Simulation summary

Zr2VW2ReO16 in Pm was studied in r2SCAN+rVV10, where its bulk modulus equals 33 GPa.
Within DFT (r2SCAN), Li2Ca4SiTe3 in Pmmn is found to have a bulk modulus of 37 GPa.
Lu2Zr11C12 in P-3 was studied in DFT (r2SCAN), where its bulk modulus equals 197 GPa.
Within DFT (r2SCAN), CoPt in C2/m is found to have a bulk modulus of 229 GPa.
RbW5ReAsTe7 in P1 was studied in DFT (r2SCAN), where its bulk modulus equals 43 GPa.
Within DFT (r2SCAN), ThRh3Au2 in P-3m1 is found to have a bulk modulus of 170 GPa.
NiTi7O16 in P21/m was studied in DFT (r2SCAN), where its bulk modulus equals 193 GPa.
TaReO6 in P21 was studied in DFT (r2SCAN), where its bulk modulus equals 43 GPa.
Within DFT (r2SCAN), Ca2PbZrO6 in P-1 is found to have a bulk modulus of 126 GPa.
NaSc7Zr2N10 in R3m was studied in DFT (LDA), where its bulk modulus equals 194 GPa.
RbNiIO6 in P312 was studied in r2SCAN+U, where its bulk modulus equals 61 GPa.
Within r2SCAN+rVV10, CsHfZrTi4GaSi9Te2 in Pmm2 is found to have a bulk modulus of 97 GPa.
V2W2O11 in C2/m was studied in r2SCAN+U+rVV10, where its bulk modulus equals 134 GPa.
Within r2SCAN+rVV10, CsK5Mg6F18 in Cmcm is found to have a bulk modulus of 72 GPa.
Within DFT (r2SCAN), HfSnS3 in Pnma is found to have a bulk modulus of 23 GPa.
Within DFT-PBEsol, Ca3Ga3Ge2SbO14 in P321 is found to have a bulk modulus of 107 GPa.
Au2In2Sn in P63/mmc was studied in DFT (r2SCAN), where its bulk modulus equals 76 GPa.
NiAs-type NiTe in P63/mmc was studied in DFT (r2SCAN), where its bulk modulus equals 53 GPa. When NiTe (P63/mmc) is measured, the bulk modulus is 103 GPa.
Within DFT (r2SCAN), MgTaIrZn in F-43m is found to have a bulk modulus of 181 GPa.
Within DFT (r2SCAN), alumotantite (AlTaO4) is found to have a bulk modulus of 262 GPa.
CuAl5O8 in F-43m was studied in DFT (r2SCAN), where its bulk modulus equals 214 GPa.
Within DFT (r2SCAN), ordered W3Ge0.5Si0.5 in P4mm is found to have a bulk modulus of 277 GPa.
Within r2SCAN+rVV10, K3TlNbO3F3 in R3c is found to have a bulk modulus of 35 GPa.
La2Cu2Ge3 in Cmcm was studied in DFT (r2SCAN), where its bulk modulus equals 89 GPa.